Computed values

Sn3GeSe8 in P2/m | PBE0@PBE (remark: doubtful: the step to a band edge, which was taken from another method's bands, may not hold here) | calculated direct gap E_g,dir 1.452 eV
CdZnGe4O10 in Amm2 | PBEsol | calculated direct gap E_g,dir 1.662 eV
calcite-type InBO3 | PBEsol | calculated direct gap E_g,dir 3.265 eV
Ga2Al3Sb5 in Imm2, (100) biaxial strain, ε = -2.25% | HSE06@PBE | calculated direct gap E_g,dir 1.397 eV